First-principles data

Crystal  Symmetry  System  Theory  Result
AgSbF6  Ia-3  neutral silver monovacancy, μ_Ag at the Ag-rich limit  r²SCAN  formation energy before relaxation 2.19 eV; ΔM_net 1 μB
(001) Nb4FeSi surface  P4/mcc  terminated by FeSi over 4 Nb  r²SCAN  work function 4.3 eV
Mg5CdO6  C2/m  N on O's site, site 4i at 0.24 0 0.77  r2SCAN with HSE06 band edges  trap level Et − Ev (+1/0) 0.97 eV; trap depth Ec − Et (+1/0) 3.59 eV; trap level Et − Ev (0/−1) 1.92 eV; trap depth Ec − Et (0/−1) 2.63 eV
BaSe2  C2/c  neutral selenium monovacancy, μ_Se at the Se-rich limit  r2SCAN+rVV10  formation energy before relaxation 1.36 eV; ΔM_net 0.0 μB